Simulation summary

Crystal	Space group	Case	Method	Result
Pd6Li6Zn2SnGe	Fmm2, no. 42	-	DFT (LDA)	formation energy from the elements -0.46 eV/atom
germanium diselenide (GeSe2)	-	sheet, on the lattice of GeS2	PBE+SOC	VBM depth below vacuum 4.37 eV